DFT results

At the rVV10 level, a nanosheet of ZrSeTe (Cm) (1L) shows a density of states within about 0.2 eV of the Fermi level of 0.232 states/eV per atom. At the r²SCAN level, La2PdNiCu (P21/m) shows a density of states within about 0.2 eV of the Fermi level of 0.673 states/eV per atom. According to HSE, In5Sn2(001) (C2/m) (7.4 Å thick layer) (remark: doubtful) has a density of states within about 0.2 eV of the Fermi level of 0.454 states/eV per atom. According to SOGGA, a (110) film of PdAu8 (about 12 Å thick ({100} on the underlying cubic axes)) (remark: doubtful) has a density of states within about 0.2 eV of the Fermi level of 0.266 states/eV per atom.